Computed values

| formula | system | method | remark | quadrupole coupling C_Q of ⁷¹Ga [MHz] |
|---|---|---|---|---|
| glassy InGaZnO4 | Ga atom (bonded to 5 O; 3.30 Å from the defect) at interstitial H (charge -1; as H on metal; nearest metals Zn at 1.7 Å, In at 1.9 Å, Zn at 2.7 Å, In at 2.9 Å and Ga at 3.3 Å) | LAK on r2SCAN geometries | such values missed their lab check; a learned potential made the glass; usually not the lowest form at this charge; includes a lasting rearrangement of the glass | 13.1 |